{"formula": "3R-WSe2", "case": "substitutional As impurity at the Se site, 3a position (0, 0, 0.25), optimal growth conditions for forming this defect", "xc": "r²SCAN+rVV10 with HSE06 band edges", "defect formation energy of the 0 charge state for EF at the valence band edge [eV]": 0.88, "defect formation energy of the -1 charge state for EF at the valence band edge [eV]": 0.97}